Simulation summary

crystal & symmetry & case & measured & functional & remark & result \\
\hline
La$_2$Ag$_4$MgCd intermetallic & P4/mmm & - & - & revPBE & - & electronic density of states near the Fermi level (within about 0.2 eV) 0.949 states/eV per atom \\
dihafnium nitride & P4$_2$/mnm & - & - & GGA-PBE & - & electronic density of states near the Fermi level (within about 0.2 eV) 0.417 states/eV per atom \\
Ag$_6$InSn intermetallic & P4/mmm & - & - & r2SCAN+D3(BJ) & - & electronic density of states near the Fermi level (within about 0.2 eV) 0.266 states/eV per atom \\
FePtNi2 & Cmmm & - & - & LDA (VWN) & - & electronic density of states near the Fermi level (within about 0.2 eV) 1.071 states/eV per atom; mean Fermi velocity ⟨v$_F$⟩ 2.725 10⁵ m/s; spin polarization near the Fermi level -57.98 %; maximum spin magnetic moment on a single atom 2.866 Bohr magnetons \\
Fe$_2$PtNi$_2$ intermetallic & I4mm & - & - & GGA-PBEsol & doubtful & electronic density of states near the Fermi level (within about 0.2 eV) 0.726 states/eV per atom; spin polarization near the Fermi level -45.13 % \\
CoPd intermetallic & R$\bar{3}$m & - & CoPd (phase not stated): ordered moment 1.97 μB (for Co, neutron diffraction) & GGA-PBEsol & - & electronic density of states near the Fermi level (within about 0.2 eV) 1.098 states/eV per atom; mean Fermi velocity ⟨v$_F$⟩ 3.564 10⁵ m/s; spin polarization near the Fermi level -74.06 %; maximum spin magnetic moment on a single atom 1.982 Bohr magnetons \\
TiGe (titanium germanide) & R$\bar{3}$m & fixed PbGe cell & - & LDA & - & electronic density of states near the Fermi level (within about 0.2 eV) 1.550 states/eV per atom; mean Fermi velocity ⟨v$_F$⟩ 2.355 10⁵ m/s; spin polarization near the Fermi level 32.64 %; maximum spin magnetic moment on a single atom 0.571 Bohr magnetons \\
H2CoO2 & P-3m1 & -1.5% biaxial strain in the (0001) plane & - & rev-vdW-DF2 & doubtful: the average over energy may be far from the value at the Fermi level itself, and can even change the other way & electronic density of states near the Fermi level (within about 0.2 eV) 0.839 states/eV per atom \\
Li$_2$PtC$_2$ (lithium platinum carbide) & P$\bar{3}$m1 & uniaxial ε_[11$\bar{2}$0] = +1%, ε$_⊥$ = 0 & - & GGA-PBE & - & electronic density of states near the Fermi level (within about 0.2 eV) 0.023 states/eV per atom; E(ε) − E(0) 0.124 meV per atom; tension-positive uniaxial stress 0.513 GPa \\
PdCo$_2$Si$_6$ (palladium cobalt silicide) & P$\bar{3}$m1 & - & - & GGA-PBEsol & - & electronic density of states near the Fermi level (within about 0.2 eV) 0.261 states/eV per atom \\
Ba2Ag2PBi & P-6m2 & -0.75% biaxial strain in the (11-20) plane & - & GGA-PBE & doubtful & electronic density of states near the Fermi level (within about 0.2 eV) 0.073 states/eV per atom \\
TiTa & P3m1 & - & - & PW91 & - & electronic density of states near the Fermi level (within about 0.2 eV) 1.453 states/eV per atom \\
Li2Sn2C3 & R3m & +1.6% biaxial strain in the (0001) plane & - & GGA-PBEsol & - & electronic density of states near the Fermi level (within about 0.2 eV) 0.349 states/eV per atom; E(ε) − E(0) 4.123 meV per atom; mean biaxial stress (tension positive) 3.104 GPa \\
Ir$_5$Ni$_2$Pt intermetallic & Pm & at a pressure of 6 GPa & - & GGA-PBE & - & electronic density of states near the Fermi level (within about 0.2 eV) 1.368 states/eV per atom \\
TiMo intermetallic & Pm$\bar{3}$m & - & - & optB88-vdW & - & electronic density of states near the Fermi level (within about 0.2 eV) 1.747 states/eV per atom; ΔE (vs. Cmmm phase) 39.72 meV per atom \\
α-yttrium & - & - & - & GGA-PBE & - & electronic density of states near the Fermi level (within about 0.2 eV) 1.935 states/eV per atom; mean Fermi velocity ⟨v$_F$⟩ 2.886 10⁵ m/s; orientationally averaged unscreened plasma frequency 3.960 eV; ω$_p$ (basal plane) 3.313 eV; unscreened plasma frequency along c 5.010 eV; direction-averaged ρλ 10.38 10⁻¹⁶ Ω m² \\
ZrHfSi2 & Pmmn & on the lattice of ZrTiSi2 & - & GGA-PBEsol & - & electronic density of states near the Fermi level (within about 0.2 eV) 0.389 states/eV per atom \\
face-centered cubic elemental ruthenium & - & - & - & PBE+SOC & - & electronic density of states near the Fermi level (within about 0.2 eV) 1.111 states/eV per atom; mean Fermi velocity ⟨v$_F$⟩ 6.583 10⁵ m/s \\
SnSeTe & P63mc & at 1 GPa & - & LAK & - & electronic density of states near the Fermi level (within about 0.2 eV) 0.498 states/eV per atom \\
CdB$_2$CGe & Ima2 & at a pressure of 9 GPa & - & TPSS & - & electronic density of states near the Fermi level (within about 0.2 eV) 0.213 states/eV per atom \\
Ni$_4$GeSi & C2/m & fixed Pt$_4$GeSi cell & - & optB86b-vdW & - & electronic density of states near the Fermi level (within about 0.2 eV) 0.628 states/eV per atom \\
purple plague (gold dialuminide) & - & - & - & GGA-PBE & - & electronic density of states near the Fermi level (within about 0.2 eV) 0.307 states/eV per atom; mean Fermi velocity ⟨v$_F$⟩ 10.93 10⁵ m/s \\
Ni$_3$Au intermetallic & R$\bar{3}$m & - & - & GGA-PBEsol & - & electronic density of states near the Fermi level (within about 0.2 eV) 1.505 states/eV per atom; mean Fermi velocity ⟨v$_F$⟩ 2.312 10⁵ m/s; spin polarization near the Fermi level -75.32 %; maximum spin magnetic moment on a single atom 0.666 Bohr magnetons \\
PbZnSSe & P$\bar{6}$m2 & - & - & r²SCAN & doubtful & electronic density of states near the Fermi level (within about 0.2 eV) 0.281 states/eV per atom \\